Calculated properties

## 3C-silicon carbide (space group No. 216), iron replacing silicon, 3C polytype, charge +2, spin 1, about Td symmetry, nucleus: Si with 4 C at 1.88 to 1.90 Å, 6.17 Å from the atom with the most spin, mean of 12 alike
DD-PBE0 on HSE06 geometries results
remark: may be spin-contaminated
Voronoi spin population of the atom: 0.000 electrons

## monoclinic ZrO2 (space group P21/c), C on O's site next to Si on Zr's site, charge +1, spin 1/2, on the O site with 4 Zr at a mean 2.21 Å, about C1 symmetry, nucleus: Si with 3 O at 1.64 to 1.67 Å and 1 C at 1.86 Å, part of the defect, 1.86 Å from the atom with the most spin
DD-PBE0 on HSE06 geometries results
remark: this charge is never the stable one
Voronoi spin population of the atom: 0.026 electrons